Calculated properties

Task: estimate the r2SCAN+SOC result for the (110) surface of CaMgAgGa (F-43m) (12.2 Å film) (remark: doubtful: it includes the strain energy of another functional's geometry).
Answer: surface energy γ 0.75 J m⁻²

Q: What does PET-OMat-S (machine-learned potential) give for the (11-20) GeMg4Rh2Sn surface (P-6m2, hexagonal) (4.4 Å thick layer)?
A: The surface energy γ is 0.87 J m⁻².

Q: What does r2SCAN meta-GGA give for the (10-10) AlAs3Ga5N3 surface (P31m, trigonal) (5.3 Å thick layer)?
A: The surface energy γ is 0.33 J m⁻².

Q: What does r2SCAN+rVV10 give for the (100) Pd3Ti surface (I4/mmm, tetragonal) (3.9 Å thick layer)?
A: The surface energy γ is 2.23 J m⁻².

Task: estimate the MACE-MPA-0 (machine-learned potential) result for the (10-10) surface of Sr2Zn6Ga3 (P-62m) (13.3 Å film).
Answer: surface energy γ 0.63 J m⁻²

Task: estimate the r2SCAN+SOC result for the (0001) Pd2Se3Sn surface (P-3m1, trigonal) (5.0 Å thick layer) (remark: doubtful: it includes the strain energy of another functional's geometry).
Answer: surface energy γ 0.37 J m⁻²

Q: What does HSE06 hybrid DFT give for the (11-20) surface of Co4Pd (R-3m) (8.9 Å film) (remark: doubtful: it includes the strain energy of another functional's geometry)?
A: The surface energy γ is 1.44 J m⁻².

Q: What does PET-OMat-S (machine-learned potential) give for the (110) AsCaPt surface (Pmc21, orthorhombic) (11.7 Å thick layer)?
A: The surface energy γ is 0.91 J m⁻².